DFT results

According to RPBE, the carbon–vacancy complex (C_i–Vac_Cu) in cubic Cu [Fm-3m] (remark: not checked against measurements) has a relative formation energy of C (most stable site = 0) of 0.94 eV.

According to DFT (r2SCAN), the reconfigured defect derived from C substituting for Al in orthorhombic Al6Re [Cmcm] (initially on the 8e Al site) (remark: not checked against measurements; a host atom left its site as it relaxed) has a defect formation energy relative to the lowest-energy C site at the Al-rich limit where a native defect becomes spontaneous of 2.40 eV, a defect formation energy relative to the lowest-energy C site at the Re-rich limit where a native defect becomes spontaneous of 0.99 eV and a formation energy relative to the most stable C site, at the midpoint of the chemical potential range of 1.21 eV.